Formula & Symmetry & Theory & Result \\
\hline
Ta2W3C2N3 & P3m1, trigonal & MACE-MPA-0 (machine-learned potential) & G_Hill 112.5 GPa; Hill-averaged Young's modulus 301.1 GPa; C11 491.8 GPa; C12 219.3 GPa; C13 205.2 GPa; C33 564.1 GPa \\
Ca4RhGa3 & Pmm2 & AM05 & calculated energy gap 0.0 eV \\